Computed values

compound & system & theory & remark & result \\
\hline
hydrogen interstitial near the heterointerface of an amorphous HfO₂ film on amorphous InGaZnO₄ & 0.5 Å into the amorphous HfO2 from interface 1, bonded to 1 O at charge +1, bonded to 1 In + 1 Zn at charge -1, Fermi level at the VBM of amorphous InGaZnO4, against H2 molecules & HISS & one site in one model; not checked against measurements & formation energy for a defect charge of +1 -3.99 eV; formation energy for a defect charge of -1 5.07 eV \\
P42/nmc-phase ZrO₂ whose cation sites are 6.25% La and whose O sites are 1.56% vacant, the vacancies compensating the dopant & clamped to the polar phase's (111) plane at 0% biaxial strain, in its own lowest orientation, one quasi-random Zr30La2O63 cell & r2SCAN & not checked against measurements & calculated VBM–CBM gap (counting any defect levels) 4.4 eV \\
12.5 cat% Al-doped polar orthorhombic HfO₂ (Pca21) with charge-compensating vacancies on 3.12% of the oxygen sites and dopants sequentially filling neighboring cation layers perpendicular to the c axis & stress-free, Hf28Al4O62 cell, lowest unconstrained path found for polarization reversal in 32 formula units & HSE06 on r²SCAN+rVV10 geometries & not checked against measurements & energy barrier for polarization reversal 30.6 meV per formula unit \\
reduced-density amorphous InGaZnO₄ (ρ = 5.53 g cm⁻³) & Zn atom (bonded to 4 O at 1.90 to 2.07 Å), defect-free, quenched sample 6 & r2SCAN & such values missed their lab check; a learned potential made the glass & ⁶⁷Zn quadrupole coupling constant (C_Q) -26.6 MHz; asymmetry ηQ of the quadrupole coupling tensor 0.34 \\
an isolated pair of neutral Cl and Rh atoms & lowest electronic state found, relative to the separate atoms & scalar-relativistic MP2 & not checked against measurements & energy relative to the separated atoms at R = 1.3 Å 22.36 eV; energy relative to the separated atoms at R = 1.4 Å 12.49 eV; energy relative to the separated atoms at R = 1.5 Å 6.227 eV; energy relative to the separated atoms at R = 1.6 Å 2.278 eV; energy relative to the separated atoms at R = 1.8 Å -1.657 eV; energy relative to the separated atoms at R = 2 Å -3.064 eV \\
amorphous In-Ga oxide (In:Ga = 1:5) & Ga atom (neighbours O at 1.80, 1.84 and 1.91 Å; nearest metal Ga at 2.77 Å; 1.78 Å from the defect) with the most spin in its sphere at an O vacancy (charge +1; the missing O was bonded to 3 Ga; nearest metals Ga at 1.7 Å, Ga at 1.8 Å, Ga at 2.3 Å, Ga at 2.7 Å and Ga at 3.4 Å) & r2SCAN & not checked against measurements; a learned potential made the glass; the structure isn't a minimum in HSE06; this method's Ga and In couplings were 30 to 70% too small in two measured radicals; the isotropic part lacks core polarization; this form is never the stable one in HSE06 & isotropic average Tr(A)/3 of the ⁶⁹Ga hyperfine tensor 1399 MHz; gallium-69 principal hyperfine value of least magnitude 1343 MHz; intermediate-magnitude principal value of the ⁶⁹Ga hyperfine tensor 1346 MHz; largest-magnitude ⁶⁹Ga A-tensor principal component 1507 MHz \\
stack of α-In2Se3-type Ga2Se3 (fourfold side up), α-In2Se3-type Ga2Se3 (fourfold side down) and α-In2Se3-type Ga2Se3 (fourfold side down) (bottom to top) in AcBbA BaAcB AbBcA stacking & sites lettered from the bottom, anions in capitals & r²SCAN+rVV10 & not checked against measurements; rough, as the gap is nearly or fully closed & ΔV (electrostatic potential averaged over atomic sites, layer 2 − layer 1, counted from the bottom) 21.5 mV; interlayer electron transfer from layer 1 up to layer 2 -0.32 ×10¹² cm⁻²; ΔV (electrostatic potential averaged over atomic sites, layer 3 − layer 2, counted from the bottom) -1172.5 mV; interlayer electron transfer from layer 2 up to layer 3 -3.10 ×10¹² cm⁻² \\
α-cristobalite SiO₂(101) with a single-silanol density of 4.9 nm⁻² & band of the O-H stretch of weakly hydrogen-bonded OH bonded to Si (2 modes per cell) at the reacting site after the step O-H* + Si(nPr)Cl3 → O-Si(nPr)Cl2* + HCl, 1.6 nm² cell & r²SCAN+rVV10 & such values missed their lab check in r2SCAN+rVV10; the product may have lower forms & ω_harm (lowest mode of the band) 3732 cm^-1; highest harmonic normal-mode frequency within the band 3755 cm^-1 \\
SiOₓ (amorphous, x = 1.75, cell formula Si₄₀O₇₀) & reaction Si-O + NH3 → Si-NH2 + H-O of one molecule with one Si-O bond, at one 1.63 Å bond picked for a low product, with the attacked Si bonded to 4 O, and the leaving O to 2 Si at an angle of 139° to the bond, in the product & r²SCAN+rVV10 & the glass is a bond-switching model & distance between the attacked Si and the leaving O 3.45 Å; Si···N separation of the attacked centre and the guest molecule's N 1.71 Å; distance of the transferred hydrogen atom from the molecule's nitrogen atom 1.75 Å; separation between the departing oxygen and the hydrogen being transferred 1.00 Å \\
La,Si-codoped polar orthorhombic (Pca2_1) Hf₀.₅Zr₀.₅O₂ with La on 12.5% and Si on 6.25% of the cation sites and compensating vacancies on 3.12% of the O sites & stress-free, one quasi-random Hf13Zr13La4Si2O62 cell & LDA & not checked against measurements & mean optical dielectric constant 5.06 \\
electron-attachment-induced cleavage of vapor-phase SnOBr₂ into neutral SnBr₂ and the atomic oxygen anion & - & ωB97M-V//ωB97X-D3(BJ) & not checked against measurements & minimum energy thermochemically required for the reaction at 0 K 0.82 eV \\
Cl on O's site in amorphous In-Ga oxide (In:Ga = 2:1) & at an O site originally bonded to Ga at 1.85 Å, In at 2.17 Å, In at 2.18 Å, Ga at 2.23 Å & HSE06 & a learned potential made the glass; not checked against measurements; one site in one model & (-/+) defect level below the bottom of the conduction band -0.88 eV \\
isolated slab with 2 metal-atom layers built from bulk P21/c Hf₀.₅Zr₀.₅O₂ in the (-111) orientation & Hf and Zr in alternate planes, with 4 × (O replaced by 2 F) on each face per 44 Å² cell & LDA on r²SCAN+rVV10 geometries & not checked against measurements; it may have no barrier to the lower form; only metastable & surface energy (mean of both faces, relative to the crystal and free HF and H2O at 0 K) -1.1 J m-2; relative energy (references: monoclinic P21/c bulk, free HF and free H₂O, 0 K) -730.3 meV per cation; ΔE_rxn per O exchanged for 2 F (clean-slab reference, HF consumed, H₂O formed, negative if favored) -1.631 eV; size of the vacuum-level shift from one face to the other 0.48 eV \\
gas-phase dissociative electron attachment e⁻ + GaH2Ph → GaHPh⁻ + H & - & r²SCAN-D4//ωB97X-D3(BJ) & not checked against measurements & minimum energy thermochemically required for the reaction at 0 K 2.10 eV \\
ring fragment cyclo[CH₂CH₂CH₂CHCH] adsorbed on the Si-terminated Mo₃Si(110) facet & - & optB88-vdW//rev-vdW-DF2 & the same calculation in rev-vdW-DF2 missed its lab check on binding energies & G_ads (harmonic), 10 Pa, 200 °C 0.51 eV; G_ads (harmonic), 10 Pa, 300 °C 0.79 eV; G_ads (harmonic), 10 Pa, 400 °C 1.07 eV \\
amorphous In-Ga-Zn oxide (In:Ga:Zn = 5:1:6) & O vacancy (charge +1; the missing O was bonded to 2 In and 2 Zn; nearest metals In at 2.0 Å, Zn at 2.1 Å, In at 2.2 Å, Zn at 2.6 Å and Ga at 3.6 Å) & HSE06 & not checked against measurements; a learned potential made the glass & excess energy over the mean of the next higher and next lower charge states (positive means never the ground state) 0.48 eV \\